DFT results

monoclinic V$_2$MoO$_8$ (C2/m) | r²SCAN (remark: has imaginary modes) | most imaginary phonon frequency -474 cm-1
rhombohedral FeZr$_3$F$_{15}$ (R$\bar{3}$c) | r2SCAN+U and HSE06 | strongest infrared line 471 cm-1 | strongest infrared line's intensity 2507 km/mol | total infrared intensity 9628 km/mol | highest polar longitudinal frequency 662 cm-1